Calculated properties

formula  case  theory  remark  total electron impact ionisation cross-section at 100 eV [Å²]  total electron impact ionisation cross-section at 200 eV [Å²]  total electron impact ionisation cross-section at 500 eV [Å²]  total electron impact ionisation cross-section at 1000 eV [Å²]
gaseous TeCl4  name: tellurium tetrachloride  binary-encounter-Bethe (BEB) theory on G0W0 levels//ωB97X-D3(BJ)  not checked against measurements  17.4  13.2  7.44  4.43